HfVN₂ (P4/mmm) was studied in r2SCAN+D3(BJ) (remark: doubtful: the cells may be in different spin or electronic states, so their differences needn't come from the stated change), where its energy relative to the composition-weighted average of HfN and VN in their Fm-3m forms equals 69.28 meV/atom. Within r2SCAN, HfV₃N₄ (Pm-3m) (remark: doubtful: the cell and its end members may not have kept one structure) is found to have an energy relative to the composition-weighted average of HfN and VN in their Fm-3m forms of 66.40 meV/atom.